First-principles data

Crystal & Space group & Functional & ΔHf [eV per atom] \\
\hline
CsBeGaI4 & P21/m, monoclinic & r²SCAN+rVV10 & -0.9 \\